{"formula": "melt-quenched amorphous InGaZnO4 (quench rate 270 K/ps)", "case": "Zn atom (bonded to 5 O; to 4 O without the defect; 2.39 Å from the defect) at interstitial H (charge +1; as a hydroxyl; nearest metals Zn at 2.3 Å, Zn at 2.4 Å, Ga at 2.5 Å, Ga at 2.8 Å and In at 3.2 Å)", "xc": "LAK on r²SCAN geometries", "remark": "such values missed their lab check; a learned potential made the glass", "C_Q(⁶⁷Zn) [MHz]": -16.6}